[r2SCAN+rVV10] trigonal NiRe2O8 in P-3m1, #164, freestanding sheet, 1-layer: net magnetic moment μ = 0.18 μ_B/atom
[PET-OMat-S (machine-learned potential)] Ti6RuFe in I4/mmm, (100) surface, 10.6 Å film: surface energy = 1.75 J m⁻²
[MEAM (force field)] MnFe3Co3 in R3m, (11-20) surface, 3.7 Å film: surface energy = 2.15 J m⁻²
[DFT (PBEsol)] tetragonal Ti6In2N in P4/mmm, #123, Ga_{In} defect, 1 out of 8: D(E) averaged from about 0.4 eV below to about 0.4 eV above E_F = 1.108 states/eV per atom